First-principles data

oxygen vacancy with added NH near the interface of orthorhombic Hf0.5Zr0.5O2(100) on amorphous Al2O3, 0.7 angstroms inside the Al2O3 (amorphous) from interface 1; HSE06 hybrid DFT (remark: one site in one model); net spin moment of the cell at charge +2 0.00 Bohr magnetons
Cd on W's site in free-standing monolayer 2H-WS2; HSE06 hybrid DFT (remark: the spin is unsure; such sites, shapes and spins missed their lab check); overall spin moment when the charge is 0 2 Bohr magnetons; overall spin moment when the charge is -1 1 Bohr magnetons
V_O + 2 F near the a-La2O3/a-SiO2 interface, 0.5 angstroms inside the La2O3 (amorphous) from interface 1; HSE06 hybrid DFT (remark: one site in one model); net spin moment of the cell at charge -1 1 Bohr magnetons; Hirshfeld spin population of the most spin-polarized atom, Si, charge state -1 0.56 Bohr magnetons
Si on Ga's site with added H near the interface of amorphous SiO2 on β-Ga2O3(-201), β-Ga2O3, d = 2.5 Å from interface 1; HSE06 hybrid DFT (remark: one site in one model; its depth differs with its charge); net spin moment of the cell at charge +2 0.00 Bohr magnetons